Computed values

We ran RPBE-D3//r²SCAN+rVV10 on CF2 adsorption on the bare alpha-quartz SiO2(0001) slab capped by siloxane bridges (coverage 0.70 per nm², intact) (remark: not checked against measurements) and found that its adsorption energy (negative if bound) is -0.13 eV.
We ran RPBE-D3//r²SCAN+rVV10 on SiH3(NEt2) adsorbed on hydroxylated α-Al2O3(0001), with 15.3 bridging OH per nm² (coverage 0.73 per nm², intact) (remark: not checked against measurements) and found that its adsorption energy (negative if bound) is -0.75 eV.
When AlMe3 adsorbed on Si(110), with one H on each top Si atom (coverage 0.80 per nm², intact) is calculated with RPBE-D3//r²SCAN+rVV10 (remark: not checked against measurements; counts from the monomer, though the vapour can be largely dimers), the adsorption energy (negative if bound) is -0.41 eV.